DFT results

Q: What does r2SCAN+rVV10 give for T2-MgAl₂C₂?
A: The K_0 is 145 GPa.

Task: estimate the r²SCAN result for Heusler Cu₂ZrAl (Fm3̄m, no. 225).
Answer: K_0 141 GPa

Q: What does r²SCAN give for GdCuAl (P6̄2m, no. 189)?
A: The K_0 is 85 GPa.

Task: estimate the r²SCAN result for LuIrGa₂ (Cmcm, no. 63).
Answer: K_0 120 GPa